DFT results

With r2SCAN+U, we obtain for U3F12·H2O (Cm) an absolute value of the spin moment μ$_S$ at the U site (SOC included) of 1.59 Bohr magnetons and a total spin magnetic moment with spin-orbit coupling of 5.68 μB per formula unit.

Calculations on cubic Cs$_2$F$_6$PbPd (Fm-3m) with r²SCAN yield an absolute value of the spin moment μ$_S$ at the Pd site (SOC included) of 1.37 Bohr magnetons.

Calculations on K3LiPtO4 (C2/c) with r²SCAN yield an absolute value of the spin moment μ$_S$ at the Pt site (SOC included) of 0.60 Bohr magnetons.

Calculations on trigonal Cl$_9$Cr$_2$LiTl$_3$ (P-3m1) with r2SCAN+U yield an absolute value of the spin moment μ$_S$ at the Cr site (SOC included) of 3.12 Bohr magnetons and a total spin magnetic moment with spin-orbit coupling of 7.00 μB per formula unit.

With r2SCAN+U, we obtain for rhombohedral Gd$_6$O$_{12}$Pu (R-3) an absolute value of the spin moment μ$_S$ at the Gd site (SOC included) of 6.80 Bohr magnetons and an absolute value of the spin moment μ$_S$ at the Pu site (SOC included) of 2.00 Bohr magnetons.

With r²SCAN, we obtain for tetragonal GdGeOs$_2$Si (I4mm) an absolute value of the spin moment μ$_S$ at the Gd site (SOC included) of 7.08 Bohr magnetons and a total spin magnetic moment with spin-orbit coupling of 7.21 μB per formula unit.

Calculations on trigonal Gd$_2$Li$_6$N$_6$U (P-31m) with r²SCAN yield an absolute value of the spin moment μ$_S$ at the Gd site (SOC included) of 6.87 Bohr magnetons.

With r²SCAN, we obtain for rhombohedral Am$_6$O$_{12}$Y (R-3) an absolute value of the spin moment μ$_S$ at the Am site (SOC included) of 4.84 Bohr magnetons and a total spin magnetic moment with spin-orbit coupling of 32.03 μB per formula unit.

Calculations on orthorhombic PaS$_3$Sc (Cmcm) with r²SCAN yield an absolute value of the spin moment μ$_S$ at the Pa site (SOC included) of 1.02 Bohr magnetons.

With r²SCAN, we obtain for L10 CrPt (P4/mmm) an absolute value of the spin moment μ$_S$ at the Cr site (SOC included) of 3.04 Bohr magnetons.

Calculations on Rb2Hg2UI6 (C2/m) with r2SCAN+rVV10 yield an absolute value of the spin moment μ$_S$ at the U site (SOC included) of 1.95 Bohr magnetons.

Calculations on tetragonal Co$_2$Ga$_5$Hf (I4/mmm) with r²SCAN yield an absolute value of the spin moment μ$_S$ at the Co site (SOC included) of 0.42 Bohr magnetons and a total spin magnetic moment with spin-orbit coupling of 0.67 μB per formula unit.

Calculations on Ra3TiNb2O9 (C2/m) with r2SCAN+U yield an absolute value of the spin moment μ$_S$ at the Ti site (SOC included) of 0.72 Bohr magnetons.

Calculations on tetragonal Ce$_2$FeIr$_3$Si$_4$ (P-4m2) with r²SCAN yield an absolute value of the spin moment μ$_S$ at the Ce site (SOC included) of 0.70 Bohr magnetons and an absolute value of the spin moment μ$_S$ at the Fe site (SOC included) of 1.04 Bohr magnetons.

With r²SCAN, we obtain for tetragonal AuHf$_2$Mn (P4/mmm) an absolute value of the spin moment μ$_S$ at the Hf site (SOC included) of 0.39 Bohr magnetons and an absolute value of the spin moment μ$_S$ at the Mn site (SOC included) of 3.20 Bohr magnetons.

With r²SCAN, we obtain for tetragonal FePd$_{14}$Ta (P4/mmm) an absolute value of the spin moment μ$_S$ at the Fe site (SOC included) of 3.59 Bohr magnetons and a total spin magnetic moment with spin-orbit coupling of 4.71 μB per formula unit.

Calculations on trigonal LiMnO$_6$Te (P312) with r²SCAN yield an absolute value of the spin moment μ$_S$ at the Mn site (SOC included) of 2.25 Bohr magnetons and a total spin magnetic moment with spin-orbit coupling of 2.00 μB per formula unit.

With r2SCAN+rVV10, we obtain for Rb4Ce3HfSe8 (R-3m) an absolute value of the spin moment μ$_S$ at the Ce site (SOC included) of 1.06 Bohr magnetons, an absolute value of the spin moment μ$_S$ at the Hf site (SOC included) of 0.18 Bohr magnetons and a total spin magnetic moment with spin-orbit coupling of 3.83 μB per formula unit.

With r2SCAN+U, we obtain for trigonal AtFrMnO$_6$ (P312) an absolute value of the spin moment μ$_S$ at the Mn site (SOC included) of 2.58 Bohr magnetons.

Calculations on monoclinic Cr$_3$CsTe$_5$ (C2/m) with r2SCAN+rVV10 yield an absolute value of the spin moment μ$_S$ at the Te site (SOC included) of 0.17 Bohr magnetons and a total spin magnetic moment with spin-orbit coupling of 9.10 μB per formula unit.

With r²SCAN, we obtain for triclinic Ir$_4$Ni$_5$W (P-1) an absolute value of the spin moment μ$_S$ at the Ir site (SOC included) of 0.16 Bohr magnetons and a total spin magnetic moment with spin-orbit coupling of 2.18 μB per formula unit.

With r²SCAN, we obtain for orthorhombic F$_6$KPbPd (Imma) an absolute value of the spin moment μ$_S$ at the Pd site (SOC included) of 0.56 Bohr magnetons.

Calculations on cubic NaSrCmWO$_6$ (F-43m) with r²SCAN yield a Cm-site μ$_{spin}$ magnitude (incl. SO coupling) of 6.61 Bohr magnetons.

Calculations on orthorhombic Cu$_3$N$_2$O$_{14}$Pb$_2$Se$_2$ (Cmc2$_1$) with r2SCAN+rVV10 yield an absolute value of the spin moment μ$_S$ at the Cu site (SOC included) of 0.65 Bohr magnetons and a total spin magnetic moment with spin-orbit coupling of 2.99 μB per formula unit.

With r²SCAN, we obtain for monoclinic AgF$_8$Tl$_2$ (C2/m) an absolute value of the spin moment μ$_S$ at the Ag site (SOC included) of 0.54 Bohr magnetons.

With r²SCAN, we obtain for RaCuAmS3 (Cmcm) an absolute value of the spin moment μ$_S$ at the Am site (SOC included) of 5.67 Bohr magnetons and a total spin magnetic moment with spin-orbit coupling of 5.85 μB per formula unit.

Calculations on hexagonal MnPTa (P-62m) with r²SCAN yield an absolute value of the spin moment μ$_S$ at the Mn site (SOC included) of 2.37 Bohr magnetons and a total spin magnetic moment with spin-orbit coupling of 0.73 μB per formula unit.

Calculations on trigonal CdCl$_6$KNp (P-31c) with r2SCAN+rVV10 yield an absolute value of the spin moment μ$_S$ at the Np site (SOC included) of 3.56 Bohr magnetons and a total spin magnetic moment with spin-orbit coupling of 3.88 μB per formula unit.

With r²SCAN, we obtain for tetragonal N$_6$Np$_2$Ra$_3$ (I4/mmm) an absolute value of the spin moment μ$_S$ at the Np site (SOC included) of 1.19 Bohr magnetons.

With r2SCAN+U+rVV10, we obtain for monoclinic Cl$_5$MnNp (C2/c) an absolute value of the spin moment μ$_S$ at the Mn site (SOC included) of 4.34 Bohr magnetons, an absolute value of the spin moment μ$_S$ at the Np site (SOC included) of 3.54 Bohr magnetons and a total spin magnetic moment with spin-orbit coupling of 1.12 μB per formula unit.

With r²SCAN, we obtain for ThPuO4 (R-3m) an absolute value of the spin moment μ$_S$ at the Pu site (SOC included) of 3.51 Bohr magnetons and a total spin magnetic moment with spin-orbit coupling of 3.86 μB per formula unit.

With r2SCAN+U, we obtain for trigonal AlFeO$_6$Te (P-31c) an absolute value of the spin moment μ$_S$ at the Fe site (SOC included) of 4.10 Bohr magnetons.